Computed values

ordered Ba0.75Ca0.25Si2 (R32, #155) was studied in LDA (remark: doubtful: it includes the strain energy of another functional's geometry), where its formation energy referenced to the P4332 phases of BaSi2 and CaSi2 equals 3.629 meV atom⁻¹.